DFT results

amorphous Ga2O3, O atom (bonded to 3 Ga; 2.72 Å from the defect) at an O vacancy holding one H (charge +1; as H on metal; the missing O was bonded to 3 Ga; nearest metals Ga at 1.7 Å, Ga at 1.9 Å, Ga at 2.1 Å, Ga at 3.3 Å and Ga at 3.4 Å) by r²SCAN (remark: not checked against measurements; a learned potential made the glass; without the cell's charged background, about 0.2 eV higher per unit of positive charge; with the core hole its sign may differ) → initial-state ΔBE(O 1s) vs. the O mean in the defect-free film 0.10 eV, initial-state oxygen 1s core-electron binding energy minus that of the same atom without the defect -0.16 eV
amorphous multicomponent oxide with In, Ga and Zn cations in a mole ratio of 1:1:2, O vacancy holding one H (charge +1) by r²SCAN (remark: not checked against measurements; a learned potential made the glass; without the cell's charged background, about 0.2 eV higher per unit of positive charge; with the core hole its sign may differ; some sites include a lasting rearrangement of the glass) → defect-induced change in the average initial-state 1s binding energy of the same oxygen atoms within 4 Å of the defect (mean across 17 sites) 0.13 eV, minimum over 17 defect sites of the mean initial-state O 1s core-level binding-energy shift of O atoms within 4 Å of the defect, relative to the same atoms without the defect -0.03 eV, initial-state O 1s BE shift (avg. over O within 4 Å of the defect vs. same atoms without it, max. of 17 sites) 0.29 eV
amorphous multicomponent oxide with In, Ga and Zn cations in a mole ratio of 1:1:4, O atom (bonded to 1 Ga and 3 Zn; 3.28 Å from the defect) at an O vacancy (charge +2; the missing O was bonded to 2 In, 1 Ga and 1 Zn; nearest metals In at 1.9 Å, Zn at 2.0 Å, Ga at 2.4 Å, In at 2.6 Å and Zn at 3.2 Å) by r²SCAN (remark: not checked against measurements; a learned potential made the glass; without the cell's charged background, about 0.2 eV higher per unit of positive charge; with the core hole its sign may differ) → initial-state ΔBE(O 1s) vs. the O mean in the defect-free film -0.30 eV, initial-state oxygen 1s core-electron binding energy minus that of the same atom without the defect -0.34 eV
InGaZnO4 with an amorphous structure, O atom (bonded to 2 In, 1 Ga and 1 Zn; 3.56 Å from the defect) at interstitial H (charge -1; as a hydroxyl; nearest metals In at 2.6 Å, Zn at 2.6 Å, Ga at 2.7 Å, In at 2.7 Å and In at 2.7 Å) by r²SCAN (remark: not checked against measurements; a learned potential made the glass; metals trap two of the electrons, and in HSE06 such forms are almost never as stable as charge +1; without the cell's charged background, about 0.2 eV higher per unit of positive charge; with the core hole its sign may differ) → initial-state ΔBE(O 1s) vs. the O mean in the defect-free film -0.09 eV, initial-state oxygen 1s core-electron binding energy minus that of the same atom without the defect -0.16 eV
amorphous multicomponent oxide with In, Ga and Zn cations in a mole ratio of 1:3:6, O atom (bonded to 1 Ga and 2 Zn; 3.14 Å from the defect) at an O vacancy (charge +2; the missing O was bonded to 1 Ga and 3 Zn; nearest metals Ga at 2.1 Å, Zn at 2.4 Å, Zn at 2.4 Å, Zn at 2.6 Å and Zn at 2.9 Å) by r²SCAN (remark: not checked against measurements; a learned potential made the glass; includes a lasting rearrangement of the glass; without the cell's charged background, about 0.2 eV higher per unit of positive charge; with the core hole its sign may differ) → initial-state ΔBE(O 1s) vs. the O mean in the defect-free film -0.28 eV, initial-state oxygen 1s core-electron binding energy minus that of the same atom without the defect 0.04 eV
amorphous multicomponent oxide with In, Ga and Zn cations in a mole ratio of 10:1:1, O atom (neighbours In at 2.15 Å (which has 6 O), In at 2.22 Å (6 O), In at 2.26 Å (6 O), In at 2.34 Å (5 O); 3.87 Å from the defect) at an O vacancy (charge +2; the missing O was bonded to 3 In and 1 Zn; nearest metals In at 2.5 Å, In at 2.5 Å, In at 2.6 Å, Zn at 2.7 Å and In at 3.3 Å) by r²SCAN (remark: not checked against measurements; a learned potential made the glass; without the cell's charged background, about 0.2 eV higher per unit of positive charge; with the core hole its sign may differ) → initial-state ΔBE(O 1s) vs. the O mean in the defect-free film 0.18 eV, initial-state oxygen 1s core-electron binding energy minus that of the same atom without the defect 0.42 eV
amorphous indium zinc oxide with an atomic In:Zn ratio of 1:2, O atom (bonded to 1 In and 3 Zn; 2.52 Å from the defect) at an O vacancy holding two H (charge 0; as two H on metals; the missing O was bonded to 2 In and 2 Zn; nearest metals Zn at 1.9 Å, In at 2.1 Å, In at 2.2 Å, Zn at 3.0 Å and Zn at 3.3 Å) by r²SCAN (remark: not checked against measurements; a learned potential made the glass; with the core hole its sign may differ) → initial-state ΔBE(O 1s) vs. the O mean in the defect-free film 0.02 eV, initial-state oxygen 1s core-electron binding energy minus that of the same atom without the defect 0.20 eV
amorphous multicomponent oxide with In, Ga and Zn cations in a mole ratio of 2:1:2, O atom (bonded to 1 In and 2 Zn; 3.26 Å from the defect) at an O vacancy holding two H (charge +2; as one H on metal and a hydroxyl; the missing O was bonded to 1 In, 1 Ga and 2 Zn; nearest metals Zn at 1.8 Å, Zn at 2.0 Å, Ga at 2.2 Å, In at 2.9 Å and Zn at 3.3 Å) by r²SCAN (remark: not checked against measurements; a learned potential made the glass; without the cell's charged background, about 0.2 eV higher per unit of positive charge; with the core hole its sign may differ) → initial-state ΔBE(O 1s) vs. the O mean in the defect-free film 0.03 eV, initial-state oxygen 1s core-electron binding energy minus that of the same atom without the defect 0.16 eV
amorphous multicomponent oxide with In, Ga and Zn cations in a mole ratio of 1:3:2, O atom (bonded to 1 In, 2 Ga and 1 Zn; to 2 In and 2 Ga without the defect; 3.39 Å from the defect) at an O vacancy (charge +2; the missing O was bonded to 1 In, 1 Ga and 1 Zn; nearest metals Zn at 2.4 Å, In at 2.5 Å, Ga at 2.8 Å, Zn at 3.1 Å and Zn at 3.3 Å) by r²SCAN (remark: not checked against measurements; a learned potential made the glass; without the cell's charged background, about 0.2 eV higher per unit of positive charge; with the core hole its sign may differ) → initial-state ΔBE(O 1s) vs. the O mean in the defect-free film 0.60 eV, initial-state oxygen 1s core-electron binding energy minus that of the same atom without the defect 0.18 eV
amorphous gallium zinc oxide with an atomic Ga:Zn ratio of 1:2, O atom (bonded to 2 Ga and 1 Zn; 3.80 Å from the defect) at an O vacancy (charge +2; the missing O was bonded to 1 Ga and 2 Zn; nearest metals Zn at 2.5 Å, Zn at 2.5 Å, Ga at 2.9 Å, Ga at 3.1 Å and Ga at 3.4 Å) by r²SCAN (remark: not checked against measurements; a learned potential made the glass; includes a lasting rearrangement of the glass; without the cell's charged background, about 0.2 eV higher per unit of positive charge; with the core hole its sign may differ) → initial-state ΔBE(O 1s) vs. the O mean in the defect-free film 0.29 eV, initial-state oxygen 1s core-electron binding energy minus that of the same atom without the defect -0.09 eV
amorphous indium zinc oxide with an atomic In:Zn ratio of 5:1, O atom (bonded to 3 In; 3.01 Å from the defect) at interstitial H (charge -1; as a hydroxyl; nearest metals In at 2.6 Å, In at 2.7 Å, In at 2.8 Å, In at 2.9 Å and In at 2.9 Å) by r²SCAN (remark: not checked against measurements; a learned potential made the glass; it may ionize in a larger cell; metals trap two of the electrons, and in HSE06 such forms are almost never as stable as charge +1; includes a lasting rearrangement of the glass; without the cell's charged background, about 0.2 eV higher per unit of positive charge; with the core hole its sign may differ) → initial-state ΔBE(O 1s) vs. the O mean in the defect-free film -0.43 eV, initial-state oxygen 1s core-electron binding energy minus that of the same atom without the defect 0.08 eV
In2O3 with an amorphous structure, O atom (bonded to 4 In; to 3 In without the defect; 3.32 Å from the defect) at interstitial H (charge +1; as a hydroxyl; nearest metals In at 2.5 Å, In at 2.6 Å, In at 2.7 Å, In at 2.7 Å and In at 2.7 Å) by r²SCAN (remark: not checked against measurements; a learned potential made the glass; without the cell's charged background, about 0.2 eV higher per unit of positive charge; with the core hole its sign may differ) → initial-state ΔBE(O 1s) vs. the O mean in the defect-free film -0.12 eV, initial-state oxygen 1s core-electron binding energy minus that of the same atom without the defect -0.26 eV
amorphous multicomponent oxide with In, Ga and Zn cations in a mole ratio of 3:1:1, O atom (bonded to 3 In and 1 Ga; 3.37 Å from the defect) at interstitial H (charge -1; as H on metal; nearest metals In at 2.0 Å, In at 2.0 Å, In at 2.8 Å, In at 2.9 Å and In at 3.0 Å) by r²SCAN (remark: not checked against measurements; a learned potential made the glass; usually not the lowest form at this charge; includes a lasting rearrangement of the glass; without the cell's charged background, about 0.2 eV higher per unit of positive charge; with the core hole its sign may differ) → initial-state ΔBE(O 1s) vs. the O mean in the defect-free film 0.01 eV, initial-state oxygen 1s core-electron binding energy minus that of the same atom without the defect -0.12 eV
amorphous multicomponent oxide with In, Ga and Zn cations in a mole ratio of 1:2:1, O atom (bonded to 1 In and 3 Zn; 2.95 Å from the defect) at interstitial H (charge -1; as a hydroxyl; nearest metals Zn at 2.3 Å, Zn at 2.4 Å, Ga at 2.5 Å, In at 2.7 Å and In at 3.0 Å) by r²SCAN (remark: not checked against measurements; a learned potential made the glass; metals trap two of the electrons, and in HSE06 such forms are almost never as stable as charge +1; without the cell's charged background, about 0.2 eV higher per unit of positive charge; with the core hole its sign may differ) → initial-state ΔBE(O 1s) vs. the O mean in the defect-free film -0.07 eV, initial-state oxygen 1s core-electron binding energy minus that of the same atom without the defect -0.15 eV
amorphous In-Ga-Zn oxide (In:Ga:Zn = 4:1:1), O atom (bonded to 2 In and 1 Ga; 3.97 Å from the defect) at interstitial H (charge -1; as a hydroxyl; nearest metals Zn at 2.5 Å, In at 2.8 Å, In at 2.8 Å, Ga at 3.0 Å and Ga at 3.1 Å) by r²SCAN (remark: not checked against measurements; a learned potential made the glass; it may ionize in a larger cell; metals trap two of the electrons, and in HSE06 such forms are almost never as stable as charge +1; without the cell's charged background, about 0.2 eV higher per unit of positive charge; with the core hole its sign may differ) → initial-state ΔBE(O 1s) vs. the O mean in the defect-free film 0.34 eV, initial-state oxygen 1s core-electron binding energy minus that of the same atom without the defect -0.07 eV
amorphous multicomponent oxide with In, Ga and Zn cations in a mole ratio of 3:1:2, O atom (bonded to 1 Ga and 3 Zn; to 1 Ga and 2 Zn without the defect; 3.69 Å from the defect) at an O vacancy holding one H (charge +1; as H on metal; the missing O was bonded to 1 In and 3 Zn; nearest metals Zn at 2.0 Å, In at 2.1 Å, Zn at 2.4 Å, Zn at 2.5 Å and Zn at 3.4 Å) by r²SCAN (remark: not checked against measurements; a learned potential made the glass; without the cell's charged background, about 0.2 eV higher per unit of positive charge; with the core hole its sign may differ) → initial-state ΔBE(O 1s) vs. the O mean in the defect-free film 0.56 eV, initial-state oxygen 1s core-electron binding energy minus that of the same atom without the defect 0.43 eV
amorphous multicomponent oxide with In, Ga and Zn cations in a mole ratio of 3:2:1, O atom (neighbours Ga at 1.89 Å (which has 5 O), Ga at 1.92 Å (5 O), In at 2.13 Å (5 O); 2.59 Å from the defect) at an O vacancy holding one H (charge +1; as H on metal; the missing O was bonded to 3 In and 1 Ga; nearest metals Ga at 2.1 Å, In at 2.2 Å, In at 2.3 Å, In at 2.6 Å and Zn at 3.6 Å) by r²SCAN (remark: not checked against measurements; a learned potential made the glass; without the cell's charged background, about 0.2 eV higher per unit of positive charge; with the core hole its sign may differ) → initial-state ΔBE(O 1s) vs. the O mean in the defect-free film -0.29 eV, initial-state oxygen 1s core-electron binding energy minus that of the same atom without the defect 0.31 eV
amorphous Ga-Zn oxide (Ga:Zn = 5:1), O atom (bonded to 1 Ga and 2 Zn; 3.93 Å from the defect) at an O vacancy holding two H (charge +2; as one H on metal and a hydroxyl; the missing O was bonded to 2 Ga and 2 Zn; nearest metals Ga at 1.8 Å, Zn at 2.2 Å, Ga at 2.3 Å, Zn at 2.5 Å and Ga at 3.2 Å) by r²SCAN (remark: not checked against measurements; a learned potential made the glass; without the cell's charged background, about 0.2 eV higher per unit of positive charge; with the core hole its sign may differ) → initial-state ΔBE(O 1s) vs. the O mean in the defect-free film -0.05 eV, initial-state oxygen 1s core-electron binding energy minus that of the same atom without the defect 0.46 eV
amorphous gallium zinc oxide with an atomic Ga:Zn ratio of 1:5, O atom (bonded to 1 Ga and 3 Zn; 3.52 Å from the defect) at interstitial H (charge +1; as a hydroxyl; nearest metals Zn at 2.6 Å, Zn at 2.7 Å, Zn at 2.8 Å, Zn at 3.0 Å and Zn at 3.0 Å) by r²SCAN (remark: not checked against measurements; a learned potential made the glass; includes a lasting rearrangement of the glass; without the cell's charged background, about 0.2 eV higher per unit of positive charge; with the core hole its sign may differ) → initial-state ΔBE(O 1s) vs. the O mean in the defect-free film -0.21 eV, initial-state oxygen 1s core-electron binding energy minus that of the same atom without the defect 0.01 eV
amorphous gallium zinc oxide with an atomic Ga:Zn ratio of 2:1, O atom (bonded to 2 Ga and 1 Zn; 2.78 Å from the defect) at interstitial H (charge -1; as H on metal; nearest metals Zn at 1.7 Å, Zn at 1.8 Å, Zn at 1.9 Å, Ga at 3.1 Å and Ga at 3.5 Å) by r²SCAN (remark: not checked against measurements; a learned potential made the glass; usually not the lowest form at this charge; includes a lasting rearrangement of the glass; without the cell's charged background, about 0.2 eV higher per unit of positive charge; with the core hole its sign may differ) → initial-state ΔBE(O 1s) vs. the O mean in the defect-free film -0.55 eV, initial-state oxygen 1s core-electron binding energy minus that of the same atom without the defect 0.03 eV